First-principles data

Ru (10-12) grain boundary with substitutional S at the tight site / r2SCAN / per-defect segregation energy -1.79 eV / grain boundary energy per unit area -0.665 J/m^2 / excess volume per unit grain boundary area 0.620 angstrom / specific resistance 0.5044 fΩ m²